With DFT-r2SCAN, we obtain for PdRuF6 (P312) a density of 5.273 g/cc, an average distance from each atom to its closest neighbor of 1.961 Å, a length of lattice vector a of 4.943 Å, a length of lattice vector c of 4.784 Å and an average Pd-site bond length (6 nearest neighbors) of 2.152 Å.
Calculations on ordered Sn0.75Si0.75Ge0.5C (P3m1) with rVV10 yield a formation energy from the elements of 0.47 eV/atom.
With SCAN, we obtain for AgAlPbSe4 (I-4) an effective mass of electrons of 0.15 m0.
Calculations on W2IrAg (Pmm2) (at 4 GPa) with rev-vdW-DF2 yield a mean density of states in a window of roughly ±0.2 eV centred on E_F of 0.664 states/eV per atom and an average v_F of 3.967 10⁵ m/s.
With DFT-r2SCAN, we obtain for Zr4Ni7Ge6 (Im-3m) a formation energy from the elements of -0.64 eV/atom.
Calculations on Zn3CdHgSeTe4 (Pm) (-1.5% uniaxial strain along [010]) with Stillinger-Weber (force field) yield a volume per atom of 29.0 Å³ per atom.
Calculations on Hf5C4O (R-3m) with MACE-MPA-0 (machine-learned potential) yield a volume per atom of 12.4 Å³ per atom.
With DFT-HSE06, we obtain for Hf2V7C6 (P1) a calculated VBM–CBM gap of 0.00 eV.
Calculations on Mn2Fe3Al4 (P-3m1) (pressurized to 8 GPa) with DFT-r2SCAN yield a net magnetic moment μ of 1.36 μB per atom.
With DFT-r2SCAN, we obtain for ordered Mg0.25Zn0.75S0.75Te0.25 (P3m1) (strained +2.25% in shear between [0001] and [1-100]) a hole conductivity effective mass (directional harmonic mean) of 0.331 m0, an E_strained − E_unstrained of 0.662 meV/atom and a shear component of the stress tensor of 0.464 GPa.
With DFT-PBEsol, we obtain for CrPt2Cd (P4/mmm) (uniaxial [110] strain of +1.2%) a net magnetic moment μ of 0.00 μB per atom.
With MACE-MPA-0 (machine-learned potential), we obtain for MgSc2CSn (P4/mmm) (remark: without LO-TO splitting) an ω_max(Γ) of 434 cm⁻¹.